Simulation summary

## NbRu2Al3 (P4/mmm)
r2SCAN meta-GGA results
volume: 14.4 Å³/atom

## CdS (cadmium sulfide) (#136)
Stillinger-Weber (force field) results
shear modulus (Hill average): 32.50 GPa
Young's modulus (Hill average): 83.37 GPa
elastic constant C11: 93.26 GPa
elastic constant C12: 55.53 GPa
elastic constant C13: 39.31 GPa
elastic constant C33: 121.0 GPa
experiment: CdS (P63mc): Young's modulus = 45 GPa; CdS (hexagonal, P63mc): shear modulus = 15 GPa (293 K, polycrystal average from single-crystal data)

## W2Ru5 intermetallic (#166), +2.4% biaxial strain in the (0001) plane
GGA-PBEsol results
density of states within about 0.2 eV of the Fermi level: 1.136 states/eV per atom
energy relative to the unstrained cell: 30.30 meV/atom
mean in-plane stress, positive in tension: 13.51 GPa

## Cd2SnHg3Te6 (cadmium tin mercury telluride) (#8), at 6 GPa
r2SCAN meta-GGA results
longest distance from Sn to its first shell of neighbours: 3.000 Å
change in volume: -8.934 %

## Fe2Ir4Pt3 (C2/m)
r2SCAN meta-GGA results
remark: not the ground state
density of states within about 0.2 eV of the Fermi level: 0.947 states/eV per atom
spin polarisation near the Fermi level: 3.96 %
largest spin moment on one atom: 3.200 μB

## In3S4 (indium sulfide) (#227), -1% biaxial strain in the (001) plane
r2SCAN meta-GGA results
remark: doubtful
energy relative to the unstrained cell: 0.865 meV/atom

## Ba4ZrTaRu2O12 (#166), +0.5% biaxial strain in the (0001) plane
GGA-PBEsol results
largest spin moment on one atom: 0.873 μB
energy relative to the unstrained cell: 0.475 meV/atom
mean in-plane stress, positive in tension: 1.087 GPa

## In3GaTe4 (indium gallium telluride) (#47)
PBEsol+D3(BJ) results
calculated band gap: 0.00 eV

## KNaBeGeCl6 (#146), -2% biaxial strain in the (0001) plane
r2SCAN meta-GGA results
energy relative to the unstrained cell: 1.483 meV/atom
mean in-plane stress, positive in tension: -0.384 GPa

## Pb2Zn3STe4 (#160)
HSE06 hybrid DFT results
calculated band gap: 0.90 eV

## Ti2Co intermetallic (#227)
GGA-PBEsol results
energy of formation: -0.29 eV/atom

## C16H11ClO (#1), +2.25% uniaxial strain along [010], other dimensions held
PET-OMat-S+D3(BJ) (machine-learned potential) results
energy relative to the unstrained cell: 0.423 meV/atom
uniaxial stress, positive in tension: 0.443 GPa

## LaLiCdAs2 (lanthanum lithium cadmium arsenide) (#156), -0.75% biaxial strain in the (0001) plane
r2SCAN meta-GGA results
hole mass (harmonic mean over directions): 0.261 m_e
energy relative to the unstrained cell: 1.031 meV/atom
mean in-plane stress, positive in tension: -0.923 GPa

## Zr2BAs (#63)
r2SCAN meta-GGA results
volume: 16.9 Å³/atom

## 4H-Ge
GFN1-xTB (tight binding) results
calculated band gap: 0.00 eV

## Mg3Zn4STe6 (R3m)
MGGAC results
calculated smallest direct gap: 2.709 eV